Calculated properties

1. InGaAsSb in P4mm, (110) surface, 10.8 Å film: LDA density of states N(E) averaged over approximately EF ± 0.2 eV 0.283 states/eV per atom
2. Pd₂Nb₅ in I4/mmm, neutral carbon at an interstitial site (Cᵢ), 35-atom cell: r2SCAN largest displacement of a host atom 0.364 angstrom